Formula	Symmetry	System	Method	Remark	Result
ReMo3O12	Im-3m	-	PBEsol+U	-	density of states within about 0.4 eV of the Fermi energy 0.126 states/eV per atom
H8TiN2F6	P-3m1	at 2 GPa	LDA	-	theoretical energy gap 5.09 eV
SbAlB₂P₄	P3m1	at the lattice parameters of GaAlB₂P₄	rVV10	-	density of states within about 0.2 eV of the Fermi energy 0.472 states/eV per atom
Mg₂GeO₄	C2/m	at the lattice parameters of Mg₂SnO₄	TPSS	doubtful: a control may not isolate what it is meant to, or may not be quite as described	me* 0.32 m0
LaSc3Se6	Imm2	-	SCAN	-	me* 0.67 m0
molybdenum vanadium sulfide Mo₃VS₈	P-6m2	at 1.5 gigapascals	rev-vdW-DF2+SOC	-	density of states within about 0.4 eV of the Fermi energy 0.186 states/eV per atom; maximum site-projected spin moment 0.565 μ_B; maximum absolute local orbital moment 0.001 μ_B
Cu-In compound Cu₇In	Fm-3m	-	PET-OMat-S (machine-learned potential)	without LO-TO splitting	highest-frequency Γ mode without LO–TO splitting 251 cm^-1
KAsS₃	Immm	-	r²SCAN	-	formation energy from the elements -0.58 eV/atom